We ran PBEsol on trilithium nitride (P6/mmm) ((0001) plane strained biaxially by +2.4%, remaining dimensions unchanged) (remark: without LO-TO splitting) and found that its maximum zone-center phonon frequency (no LO-TO splitting) is 690 cm-1. We ran PET-MAD-S 1.6+D3(BJ) (machine-learned potential) on Sn3Zr2SSe9 (P3m1) (under uniaxial strain of +3% in the [11-20] direction, other dimensions fixed) and found that its E_strained − E_unstrained is 7.685 meV atom⁻¹ and its uniaxial stress σ (positive in tension) is 3.091 GPa.